First-principles data

AlCu2Fe (#123) was studied in r2SCAN, where its ε″ (interband, 0.5 eV) equals 45, its ε″ (interband, 0.75 eV) equals 46, its ε″ (interband, 1 eV) equals 37, its ε″ (interband, 1.25 eV) equals 26, its ε″ (interband, 1.5 eV) equals 36 and its ε″ (interband, 2 eV) equals 27.